Be₂Re, thin (10-10)-oriented layer, thickness ~11 Å, Ga replacing the outermost Be atoms; r2SCAN meta-GGA; work function: 4.49 eV
(110) cubic SrLaAgIn surface in F-43m, #216, 11.0 Å thick film; r2SCAN meta-GGA; work function: 2.95 eV
(010) orthorhombic Sc₂WBiO₈ surface in Cmmm, #65, 6.9 Å thick film; r2SCAN meta-GGA (remark: doubtful); work function: 6.14 eV
(110) tetragonal Nb₂MoZn surface in P4/mmm, #123, 6.9 Å thick film; DFT (PBEsol); work function: 4.71 eV
(100) monoclinic Sc₃Pd₇ surface in C2/m, #12, 21.1 Å thick film; WC; work function: 3.35 eV
(100) monoclinic Ca₂ScCu₉ surface in C2/m, #12, 8.2 Å thick film; r2SCAN meta-GGA; work function: 3.21 eV
(110) tetragonal SrLa₅In₄ surface in P4/mmm, #123, 8.3 Å thick film; HSE06 hybrid DFT; work function: 3.07 eV
(110) tetragonal Nb₅W₄Mo surface in P4/mmm, #123, 9.1 Å thick film; DFT (PBEsol); work function: 4.65 eV
MoAl in Fd-3m, (001) surface, 9.3 Å film; r2SCAN+SOC; work function: 3.98 eV
(010) monoclinic CaY₅Se₆ surface in C2/m, #12, 12.1 Å thick film; BEEF-vdW; work function: 3.18 eV
(11-20) trigonal YScAu₂Ge₂ surface in P3m1, #156, 6.5 Å thick film; r2SCAN+D3(BJ)+SOC; work function: 4.32 eV
(11-20) trigonal Zr₃NbGa₂C₂ surface in P3m1, #156, 8.1 Å thick film; HSE06 hybrid DFT; work function: 2.91 eV